- LaO2 (C2/m): PBEsol lowest zone-center optical phonon frequency (negative if imaginary) 102.3 1/cm, direction-averaged lattice contribution to the thermal conductivity at 300 K 8.553 W m-1 K-1, average lattice thermal conductivity of the isotopically pure crystal at 300 K 8.555 W m-1 K-1
- Mo2P3 (P-6m2), biaxially strained by +2.25% in the (0001) plane, cell otherwise fixed: HISS lowest zone-center optical phonon frequency (negative if imaginary) 152.3 1/cm
- Au2InAlSe4 (I-4): PET-MAD-S 1.6 (machine-learned potential) lowest zone-center optical phonon frequency (negative if imaginary) -35.13 1/cm
- W2SeS2Te (Cm), +1% [001] uniaxial strain: r2SCAN+rVV10 lowest zone-center optical phonon frequency (negative if imaginary) 20.29 1/cm
- NbCo2Cu (P4/mmm): HSE06 (remark: doubtful: a missing or small moment may come from starting with too little spin, or none) lowest zone-center optical phonon frequency (negative if imaginary) 143.7 1/cm
- Zr4V3CrGe4 (C2/m), at 5 GPa: PET-OMAD-S (machine-learned potential) lowest zone-center optical phonon frequency (negative if imaginary) -89.72 1/cm
- CsAgPo (P4/nmm): r2SCAN lowest zone-center optical phonon frequency (negative if imaginary) 16.34 1/cm
- Nb3MoS5Se3 (P3m1): rVV10 lowest zone-center optical phonon frequency (negative if imaginary) 12.50 1/cm
- alpha-ThSi2-type LaGe2: r2SCAN lowest zone-center optical phonon frequency (negative if imaginary) 59.45 1/cm
- NaCa2AlS4 (I-42m): HSE06 (remark: doubtful: it relaxed to a cell whose proportions differ from the given one's by over 8%) lowest zone-center optical phonon frequency (negative if imaginary) 101.0 1/cm
- ZrMo2O8 (C2/m), applied [100]–[010] shear of +3.38%: HSE06+D3(BJ) lowest zone-center optical phonon frequency (negative if imaginary) 55.93 1/cm
- LaCuO2 (P6_3/mmc): PET-MAD-S 1.6+D3(BJ) (machine-learned potential) lowest zone-center optical phonon frequency (negative if imaginary) 29.89 1/cm, direction-averaged lattice contribution to the thermal conductivity at 300 K 11.77 W m-1 K-1, κL (⊥ c, 300 K) 10.71 W m-1 K-1, c-axis lattice thermal conductivity at 300 K 13.89 W m-1 K-1, average lattice thermal conductivity of the isotopically pure crystal at 300 K 11.81 W m-1 K-1
- Bi3AlTe6 (R3m): rVV10 lowest zone-center optical phonon frequency (negative if imaginary) 17.99 1/cm
- HfTiSn (I4mm): PET-OMat-S (machine-learned potential) lowest zone-center optical phonon frequency (negative if imaginary) 139.5 1/cm
- 3R-ZnIn2S4, +0.5% equibiaxial strain in (0001): HSE06+D3 lowest zone-center optical phonon frequency (negative if imaginary) 35.40 1/cm
- TaW5Nb2 (I4/mmm): PET-OMat-S (machine-learned potential) lowest zone-center optical phonon frequency (negative if imaginary) 130.3 1/cm